Task: estimate the r2SCAN result for Cr at the (20-21)[1-210] symmetric tilt grain boundary in hcp Ru (substituting for Ru 3.5 Å from the boundary plane, one solute atom per 0.72 nm²) (remark: this method missed its lab check).
Answer: solute binding energy relative to a substitutional site in bulk Ru, negative if bound 0.00 eV

Q: What does r2SCAN give for Ni solute at the coincidence interface between Ru(0001) and Ti(0001) (substituting on the most open Ru site, one solute atom per 1.01 nm², matched at 16:13 surface cells, rotated by 13.9°, Ti strained by 2.2% and 2.2%) (remark: not checked against measurements; an idealized interface, with no sites tried inside the Ti)?
A: The solute binding energy relative to a substitutional site in bulk Ru, negative if bound is -0.64 eV.